DFT results

* PbGa2Te4 [I422], (310) surface: r2SCAN+rVV10 surface formation energy 0.34 J m-2
* Pb4Ta6O19 [I23], (100) surface: r²SCAN surface formation energy 0.81 J m-2
* K5InSe4 [P21/c], (20-1) surface: r2SCAN+rVV10 surface formation energy 0.33 J m-2
* CrPd [Cmcm, no. 63], (110)-oriented surface: r²SCAN surface formation energy 1.61 J m-2
* LiSrPO4 [P6_3, no. 173], (11-22)-oriented surface: r²SCAN surface formation energy 0.81 J m-2
* Zr2TiN4 [Pnma, no. 62], (100)-oriented surface: r²SCAN surface formation energy 1.71 J m-2
* AlSb [Pm-3n, no. 223], (221)-oriented surface: r2SCAN+rVV10 surface formation energy 0.43 J m-2
* Ca2Cu3Zn8Al6 [P-1, no. 2], (1-10)-oriented surface: r²SCAN surface formation energy 1.14 J m-2
* CaCuP3 [P212121], (013) surface: r²SCAN (remark: may be polar) surface formation energy 0.69 J m-2
* GaAlF6 [R32, no. 155], (10-10)-oriented surface: r²SCAN surface formation energy 0.97 J m-2
* Zn9Ga4Te11 [Cm, no. 8], (310)-oriented surface: r²SCAN surface formation energy 0.31 J m-2
* SeCl2 [P2_12_12_1, no. 19], (112)-oriented surface: r2SCAN+D4 (remark: may be polar) surface formation energy 0.12 J m-2
* Mg2Pd3O8 [C2/m], (100) surface: r2SCAN+rVV10 surface formation energy 0.84 J m-2
* TiNbRu2 [Cmmm], (021) surface: r²SCAN surface formation energy 2.56 J m-2
* Ta3Mo4Re2Fe [P4/mmm, no. 123], (210)-oriented surface: r²SCAN surface formation energy 3.40 J m-2
* Zr6SiB11 [P-62m, no. 189], (11-22)-oriented surface: r²SCAN surface formation energy 2.42 J m-2
* Rh5Si3 [Pbam, no. 55], (100)-oriented surface: r²SCAN surface formation energy 1.98 J m-2
* Mg5Pt5Sb [P3m1], (0001) surface: r2SCAN+rVV10 surface formation energy 1.01 J m-2
* WBO4 [Amm2, no. 38], (011)-oriented surface: r²SCAN surface formation energy 0.34 J m-2
* ZnTe2 [Pa-3], (302) surface: r2SCAN+rVV10 surface formation energy 0.38 J m-2
* NiPd2P4S2 [P21/c], (100) surface, no spin: r2SCAN+rVV10 surface formation energy 0.25 J m-2
* Ba4Sr3LaPt2 [C2], (130) surface: r²SCAN surface formation energy 0.47 J m-2
* LiGe2Br5 [Cm], (110) surface: r2SCAN+rVV10 surface formation energy 0.19 J m-2
* Sr6CaBi2F10 [I4/mmm], (103) surface: r²SCAN surface formation energy 0.62 J m-2
* SiSe2 [I-42d, no. 122], (101)-oriented surface: r2SCAN+rVV10 surface formation energy 0.72 J m-2
* Ta13Nb2 [P4_2/mnm, no. 136], (301)-oriented surface: PBEsol surface formation energy 2.84 J m-2
* LiTl2FeF6 [Fm-3m], (111) surface: r²SCAN surface formation energy 0.27 J m-2
* Ac2ThSc3Bi4Sb2 [C2/m, no. 12], (10-1)-oriented surface: r²SCAN surface formation energy 0.51 J m-2
* CsIn2SbAs [Pmmn, no. 59], (001)-oriented surface: PBEsol surface formation energy 0.18 J m-2
* KCaCu2Sb2 [P-3m1, no. 164], (0001)-oriented surface: r2SCAN+rVV10 surface formation energy 0.55 J m-2
* TlInGaI3 [P2_1/m, no. 11], (10-3)-oriented surface: r2SCAN+rVV10 surface formation energy 0.26 J m-2
* AlGe2Si2As [P3m1, no. 156], (0001)-oriented surface: r²SCAN (remark: may be polar) surface formation energy 1.46 J m-2